{"compound": "CsCl-type SrTe", "method": "DFT-PBEsol", "mean electron effective mass [electron masses]": 0.36}